Calculated properties

Calculations on Sc$_5$C$_2$ (space group P$\bar{3}$m1, no. 164) (spin-paired calculation) with r2SCAN meta-GGA yield a volume per atom of 18.8 A^3/atom.
With r2SCAN+U, we obtain for Sr3MnO5 (space group P4/nmm) a density ρ of 5.29 g/cm3 and an energy relative to competing phases of 5 meV/atom.
Calculations on Co(H$_2$PO$_2$)Cl·H$_2$O (space group Pbca, no. 61) with r2SCAN+U+rVV10 yield a shear modulus of 11 GPa and an elastic modulus of 28 GPa.
Calculations on GeMoO$_4$ (space group I4$_1$md, no. 109) with r2SCAN+U (remark: not an altermagnet) yield a maximum spin polarization of the current over all directions of 0.00 %, a largest altermagnetic band splitting of 0.00 eV and an avg. altermagnetic splitting ΔE$_{avg}$ of 0.000 eV.
Calculations on PtSiSb2 (space group Pca21) (no spin) with r2SCAN+rVV10 yield a volume per atom of 21.8 A^3/atom.
With r2SCAN meta-GGA, we obtain for Al$_3$NbO$_6$ (space group R$\bar{3}$, no. 148) a density ρ of 4.80 g/cm3, an energy relative to competing phases of 76 meV/atom and a cohesive energy of 6.48 eV/atom.
With r2SCAN meta-GGA, we obtain for ScFe2Si2 (space group Pbcm) a shear modulus of 114 GPa and an elastic modulus of 272 GPa.
Calculations on Ti$_3$Ta$_2$NbMn$_6$Ge$_5$Si (space group Amm2, no. 38) with r2SCAN meta-GGA yield a density ρ of 8.12 g/cm3, a cohesive energy of 4.94 eV/atom and a Fermi-level density of states of 0.402 per eV per atom.
Calculations on Rb$_2$N$_2$Cl (space group Pmmm, no. 47) with r2SCAN meta-GGA yield a magnetization M of 0.00 μB/atom.
Calculations on BiAlSe$_2$F$_4$ (space group P$\bar{1}$, no. 2) with r2SCAN+rVV10 yield a density ρ of 5.25 g/cm3, an energy relative to competing phases of 136 meV/atom and a cohesive energy of 4.26 eV/atom.
With r2SCAN meta-GGA, we obtain for La2Fe11Ir6 (space group R-3m) a magnetization M of 1.83 μB/atom.
Calculations on YSbSe$_4$ (space group Pnma, no. 62) with HSE06+D3 yield a calculated min. direct gap of 1.93 eV and a density ρ of 5.87 g/cm3.
With r2SCAN meta-GGA, we obtain for Sr2MgIn2N4 (space group P21/c) a highest magnetic moment on any atom of 0.24 Bohr magnetons, a magnetisation μ$_{0M}$ of 0.00 T and a min(E$_{non}$-FM) − E$_{FM}$ of -38 meV per magnetic atom.
With HSE06+D3, we obtain for N2S3Cl (space group Pbca) a ΔE$_f$ of 0.33 eV/atom.
With r2SCAN+U+rVV10, we obtain for schafarzikite (FeSb$_2$O$_4$) a magnetization M of 0.00 μB/atom.
Calculations on Ba$_3$IrO$_6$ (space group I4/m, no. 87) with r2SCAN meta-GGA yield a volume per atom of 16.5 A^3/atom.